Simulation summary

| formula | system | functional | remark | ionisation energy [eV] |
|---|---|---|---|---|
| WSeTe | two-dimensional crystal | r²SCAN+rVV10 | doubtful | 4.74 |
| PtSSe | sheet, two layers, turned 180°, Se over Se | DFT-HSE06 | doubtful | 6.39 |